Simulation summary

At the vdW-DF-cx level, a thin film exposing the (100) face of IrNi4 (≈8-Å-thick layer, film plane {310} in the underlying cubic frame, outermost Ni exchanged for Pt) shows a calculated bandgap energy of 0.0 eV.
According to PBEsol, a neutral silicon vacancy in MgY2SiO6 (R-3, No. 148) (40-atom simulation cell, with respect to the elemental phases) has an E_f of 14.5 eV.
According to r2SCAN, Ru2Co3NiAl6 (Pmmm, No. 47) has a cell parameter a of 2.924 Å, a unit-cell edge length b of 5.769 Å and a c-axis length of 8.593 Å.
At the r2SCAN level, Pt3Ir2Co (Cmmm) shows a magnetic moment of 0.4 μB/atom.
At the PBEsol level, La2CoAuC (P4/mmm) shows an elastic stiffness constant C33 of 289.8 GPa, an elastic stiffness constant C44 of 23.68 GPa, a ν_VRH of 0.325, an isotropic aggregate VP of 4.219 km s⁻¹, an isotropic aggregate VS of 2.147 km s⁻¹ and an elastic-constant Debye temperature TD of 262.9 K.
At the HSE06 level, an indium substitutional on nickel in A15 V3Ni (substituted fraction x = 1/8) shows an average DOS within approximately ±0.4 eV of the Fermi level of 0.811 states/eV per atom.
At the HSE06 level, La3Bi7(010) surface (Cmmm, No. 65) (slab thickness = 13.1 Å) shows an average DOS within approximately ±0.2 eV of the Fermi level of 0.459 states/eV per atom.
At the HSE06 level, RhTeS2 (R-3m, No. 166) shows a calculated bandgap energy of 0.0 eV.
At the PBEsol level, a silver substitutional on tantalum in TaSi2 (P3_212, No. 153) (substituted fraction x = 1/9) shows a substitution energy E_sub of 3.7 eV.
According to WC, a silver substitutional on zinc (4-fold site) in SrAu2Zn2 (Cmme, No. 67) (substituted fraction x = 1/12) has an average DOS within approximately ±0.4 eV of the Fermi level of 0.405 states/eV per atom.
At the r2SCAN+D3(BJ) level, a two-dimensional structure of TaO2I (Cmcm, No. 63) (1 layer thick) shows a ΔHf of -2.4 eV per atom.
According to r2SCAN, TiMoGe (Pnma, No. 62) has an average DOS within approximately ±0.4 eV of the Fermi level of 0.500 states/eV per atom.
At the r2SCAN level, CsK3Ta3BiO12 (R-3m, No. 166) (remark: doubtful: the cell and its end members may not have kept one structure) shows a formation energy referenced to the Im-3m phases of K4Ta3BiO12 and Cs4Ta3BiO12 of 6.093 meV atom⁻¹.
At the r2SCAN level, Ni3Fe(0001) surface (P6_3/mmc, No. 194) (slab thickness = 6.0 Å) shows a calculated bandgap energy of 0.0 eV.
At the HSE06 level, a two-dimensional structure of MnTeMoO6 (P2_12_12, No. 18) (1 layer thick) (remark: not the ground state) shows a maximum site-projected spin moment of 4.590 Bohr magnetons.
At the GLLB-SC level, Ge3SeTe2 (P3m1, No. 156) shows a calculated bandgap energy of 0.9 eV.
At the HSE06 level, Mo2GaC(11-20) surface (R3m, No. 160) (slab thickness = 6.0 Å) shows an average DOS within approximately ±0.2 eV of the Fermi level of 0.555 states/eV per atom.
According to HSE06, 4H-BaCrO3 (P63/mmc) (remark: not the ground state; doubtful: the average over energy may be far from the value at the Fermi level itself, and can even change the other way) has an average DOS within approximately ±0.4 eV of the Fermi level of 0.047 states/eV per atom.
At the MACE-MPA-0 (machine-learned potential) level, Co4PtNi2 (R3m, No. 160) shows a wavenumber of the lowest-lying optical phonon at the Brillouin zone centre (negative if imaginary) of 54.36 cm-1.
At the PBEsol level, a neutral silicon vacancy (8-fold site) in C49 TiSi2 (30-atom host supercell) shows an average DOS within approximately ±0.4 eV of the Fermi level of 0.331 states/eV per atom.
According to PET-OMat-S+D3(BJ) (machine-learned potential), Sr3Cd2P4 (C2/m, No. 12) (remark: without LO-TO splitting) has a highest phonon wavenumber at q = 0 (without LO–TO splitting) of 419 cm-1.
According to r2SCAN, neutral antisite zinc on the cadmium sublattice (site 2 of 2) in MgCd2Zn4S7 (Cm, No. 8) (28-atom host supercell) has a calculated max. energy gap near EF of 2.348 eV and a calculated HOMO-LUMO energy gap ΔEHL of 2.348 eV.
According to HSE06, Rh3In4(10-11) surface (R-3m, No. 166) (slab thickness = 11.5 Å) has a calculated bandgap energy of 0.0 eV.
According to N12, the (010) surface of Co6Ga5Al (Cmmm) (18.1 Å film) (remark: doubtful: it includes the strain energy of another functional's geometry) has a surface energy γ of 1.8 J m-2.